DFT results

## F on O's site in amorphous Ga2O3, at an O site originally bonded to Ga at 1.82 Å, Ga at 1.91 Å, Ga at 1.95 Å
r2SCAN meta-GGA results
remark: a learned potential made the glass; not checked against measurements; one site in one model; the ion has left its site, so it's more like an interstitial near a neutral vacancy
transition level below conduction band (+1/-1): -0.61 eV

## fluorine-on-oxygen substitutional defect in amorphous indium-gallium-zinc oxide (In:Ga:Zn molar ratio of 3:2:1), in place of an O atom that had three In nearest neighbors at 2.08, 2.13 and 2.27 Å
r2SCAN meta-GGA results
remark: a learned potential made the glass; not checked against measurements; one site in one model; in a larger cell the conduction band may take its electrons
transition level below conduction band (+1/-1): -0.63 eV

## single F-for-O substitution in amorphous-phase In2O3, O site, first-shell In at 2.12, 2.13, 2.26 and 2.36 Å in the undefected cell
r2SCAN meta-GGA results
remark: a learned potential made the glass; not checked against measurements; one site in one model; in a larger cell the conduction band may take its electrons
transition level below conduction band (+1/-1): -1.97 eV

## substitutional N at the O site in low-density amorphous InGaZnO4 (ρ = 4.75 g/cm³), O site with Ga–O = 1.83 Å, Zn–O = 2.00 Å and In–O = 2.06 Å before defect formation
HSE06 (relaxed in HSE06) results
remark: a learned potential made the glass; not checked against measurements, and a related check on crystals missed; the RPA puts such levels lower in energy; one site in one model
transition level below conduction band (+1/-1): 0.99 eV

## peroxide center from intrinsic hole trapping (q = +2) in amorphous indium-gallium-zinc oxide with a metal atom ratio of 2:1:3, on atoms near (within a few Å of) an O site of the highest valence state, which started with Zn bonds of 1.89, 1.92 and 1.96 Å and one In bond of 2.11 Å
HSE06 hybrid DFT results
remark: a learned potential made the glass; not checked against measurements, and a related check on crystals missed; one site in one model
transition level below conduction band (+2/0): 1.22 eV
transition level above valence band (+2/0): 1.01 eV

## peroxide state of self-trapped holes (charge +2) in amorphous In-Ga oxide with cation ratio In:Ga = 1:2, on atoms within a few Å of an O site at the VBM, initial O–Ga bond lengths 1.84, 1.87 and 1.89 Å
r2SCAN meta-GGA results
remark: a learned potential made the glass; not checked against measurements, and a related check on crystals missed; one site in one model
transition level below conduction band (+2/0): 1.81 eV
transition level above valence band (+2/0): 0.17 eV

## C on B's site beside a vacancy of N in free-standing monolayer h-BN
rev-vdW-DF2 results
remark: the conduction band edge is a weakly bound state; such values missed their lab check
transition level below conduction band (+2/+1): 5.61 eV
transition level below conduction band (+1/0): 3.47 eV
transition level below conduction band (0/-1): 0.09 eV

## a-In-Ga-O (In:Ga = 2:1) containing an O_i defect, where, in charge state 0, a peroxide bond joins an O with 2.14 and 2.15 Å bonds to In and an O with 2.27, 2.28 and 2.63 Å bonds to In
r2SCAN meta-GGA results
remark: a learned potential made the glass; not checked against measurements, and a related check on crystals missed; the RPA puts such levels lower in energy; one site in one model; includes a lasting rearrangement of the glass
transition level below conduction band (0/-2): 0.42 eV